Calculated properties

Sr2LaInS4 (strontium lanthanum indium sulfide) in #129 by DFT (r2SCAN) → crystallographic density D_x 4.33 g/cm³, decomposition energy (negative if stable) 142 meV per atom, E_coh per atom 4.69 eV/atom, N(E_F) 0.27 per eV per atom
NaBH4S4 in #9 by DFT (r2SCAN) → volume 17.8 Å³ per atom
Ni4Sn7As6 (nickel tin arsenide) in #148 by DFT (r2SCAN) → crystallographic density D_x 7.41 g/cm³, decomposition energy (negative if stable) 71 meV per atom, E_coh per atom 3.56 eV/atom, N(E_F) 0.30 per eV per atom
CeHfNi8B2 (cerium hafnium nickel boride) in #191 by DFT (r2SCAN) → crystallographic density D_x 9.47 g/cm³, decomposition energy (negative if stable) 15 meV per atom, E_coh per atom 5.44 eV/atom, N(E_F) 0.70 per eV per atom